r2SCAN meta-GGA gives monoclinic PbTi2O5 (space group C2) (remark: without LO-TO splitting) a highest-frequency Γ mode without LO–TO splitting of 815 cm^-1.

r2SCAN+D3(BJ) predicts that monoclinic In3Ga3SSe5 (space group Cm) ((001) plane strained biaxially by +0.5%) (remark: without LO-TO splitting) has a highest-frequency Γ mode without LO–TO splitting of 319 cm^-1.